Calculated properties

Compound & Case & Functional & Remark & Result \\
\hline
Al solute at the coincidence interface between Ru(0001) and Ti(0001) & 1.01 nm² of interface per solute atom, supercell with 16:13 surface cells, rotation angle 13.9°, in-plane strains in Ti of 2.2% and 2.2% & DFT (r2SCAN) & not checked against measurements; an idealized interface, with no sites tried inside the Ti; the conductor would break within itself first & ΔE_seg (free surface) for a solute moving from a bulk Ru substitutional site onto the Ru fracture surface, negative if bound -1.08 eV \\
In solute at the (20-21)[1-210] symmetrical tilt grain boundary in hcp Ru & solute coverage of one atom per 0.72 nm² & DFT (r2SCAN) & not checked against measurements; the host has moments that may be an artifact & solute segregation energy at the fracture surface, lowest-energy site of both surfaces, relative to a substitutional site in bulk Ru (negative means attraction to the surface) -2.70 eV \\